First-principles data

| Compound | Symmetry | Case | Functional | Remark | Electronic density of states near the Fermi level (within about 0.2 eV) [states/eV per atom] |
|---|---|---|---|---|---|
| RhCaSe3 | Cmcm | +2% isotropic strain within the (001) plane | r²SCAN-L | - | 0.648 |
| ordered Cd<sub>0.5</sub>Mg<sub>0.5</sub>S<sub>0.5</sub>Te<sub>0.5</sub> | #119 | at a pressure of 6 GPa | v2-sregTM | doubtful: the average over energy may be far from the value at the Fermi level itself, and can even change the other way | 0.054 |